First-principles data

Calculations on Hf on In's site near the interface of amorphous HfO2 on amorphous In2O3 (6.6 Å into the amorphous In2O3 from interface 1, at a site bonded to 6 O) with r2SCAN (remark: one site in one model; shallow levels aren't counted) yield a stable charge across the gap of amorphous In2O3 of 1 e.